DFT-r2SCAN predicts that In3Se2S2 [Imma] has a D_calc of 5.21 g/cc, an energy relative to competing phases of 83 meV per atom, a cohesive energy of the solid of 3.24 eV per atom and a density of states at the Fermi level of 0.32 per eV per atom.